Calculated properties

hexagonal BNaPt (P-6m2, no. 187) | DFT-PBEsol | magnetization M 0.0 Bohr magnetons per atom
trigonal Ge3Li2SiTe5 (P3m1, no. 156) | r2SCAN+rVV10 | magnetization M 0.0 Bohr magnetons per atom
orthorhombic S4Sc2Sr (Cmcm, no. 63) | DFT-HSE06 | magnetization M 0.0 Bohr magnetons per atom
Cs2BaHgSb2 (Pmc21) | r2SCAN+rVV10 | magnetization M 0.0 Bohr magnetons per atom